Computed values

At the GFN1-xTB (tight binding) level, ordered W₀.₂₅Mo₀.₇₅S₁.₅Se₀.₅ (No. 6) (-1% uniaxial strain along [010]) (remark: doubtful: it relaxed to a cell whose proportions differ from the given one's by over 8%) shows a mean atomic volume of 18 Å³/atom.
According to PET-OMAD-S (machine-learned potential), Ta₆ZrC₇ (No. 71) has an incompressibility of 293 GPa.
According to PW91, LaYAl₂O₆ (No. 225) has a me* of 0.51 m_0.
According to PBEsol, Ba₂SrZr₃O₉ (No. 65) has a formation energy from the elements of -3.4 eV atom⁻¹.